DFT results

| Crystal | Space group | System | Method | Shortest Sb–Sb distance [Å] |
|---|---|---|---|---|
| Ni$_{5}$SbGe$_{2}$S$_{8}$ | P$\bar{4}$2m | middle pair | r2SCAN | 5.175 |